W3Te2Se4 (P-6m2), electrons by HSE06 + spin-orbit coupling => Seebeck coefficient α for a doping density of 1e+18/cm³ at 300 K -510 uV/K, Seebeck coefficient α for a doping density of 1e+19/cm³ at 300 K -313 uV/K, Seebeck coefficient α for a doping density of 1e+20/cm³ at 300 K -127 uV/K, Seebeck coefficient α for a doping density of 1e+21/cm³ at 300 K -41 uV/K
CrTeSe4 (C2/m), at 600 K by r²SCAN+rVV10 => cubic anharmonicity of the forces at classical thermal amplitudes as a percentage of the harmonic term 25, percent of heat-carrying phonon scattering due to four-phonon processes 10, coherences' conductivity κC as a percentage of total lattice thermal conductivity 2
monoclinic AuF (gold fluoride) (P21/m), T = 600 K by r²SCAN+rVV10 => median group velocity vg of the heat carriers in the direction of maximum thermal conductivity 2.0 km s⁻¹, median relaxation time τ of the heat carriers in the direction of maximum thermal conductivity 4.8 ps
orthorhombic WO3 (tungsten oxide) (Cmcm), holes by HSE06 + spin-orbit coupling => Seebeck coefficient α for a doping density of 1e+18/cm³ at 900 K 822 uV/K, Seebeck coefficient α for a doping density of 1e+19/cm³ at 900 K 623 uV/K, Seebeck coefficient α for a doping density of 1e+20/cm³ at 900 K 425 uV/K, Seebeck coefficient α for a doping density of 1e+21/cm³ at 900 K 228 uV/K
Ba6ZnRu2O12 (C2/m) by r²SCAN => √⟨u²⟩ per Cartesian component for Ba at 298 K 0.081 angstrom, √⟨u²⟩ per Cartesian component for Zn at 298 K 0.084 angstrom, √⟨u²⟩ per Cartesian component for Ru at 298 K 0.061 angstrom, √⟨u²⟩ per Cartesian component for O at 298 K 0.091 angstrom
rhombohedral Ca2O6SbY (R-3) by r²SCAN => energy above the convex hull 26 meV per atom, cohesive energy per atom 5.71 eV/atom, crystal density 4.80 g cm⁻³, spin-orbit-corrected formation energy per atom -2.915 eV/atom
orthorhombic BaO6Te2 (Cmcm), T = 600 K by r²SCAN => phonon thermal conductivity 1.2 W/(m K), kL (no isotope scattering) 1.2 W/(m K), κL at 100 nm grain size 1.2 W/(m K), phonon thermal diffusivity Dph 0.46 mm²/s, CV/V 2.61 MJ/(m³ K), anharmonic phonon line width in % of frequency (heat-capacity-weighted average) 8.0
tetragonal VO2 (vanadium oxide) (I4/m) by r²SCAN+U => √⟨u²⟩ per Cartesian component for V at 0 K 0.039 angstrom, √⟨u²⟩ per Cartesian component for O at 0 K 0.053 angstrom